Simulation summary

formula  case  theory  remark  solution energy (from the free gas, negative if bound) [eV]
amorphous HfAl2O5  one Ar atom, at one cell's lowest site, centred 2.03 Å from the nearest atom of the undisturbed glass, closest contact Ar to O 2.67 Å  rev-vdW-DF2 on r2SCAN+rVV10 geometries  not checked against measurements; a learned potential made the glass; bonds of the glass change  1.65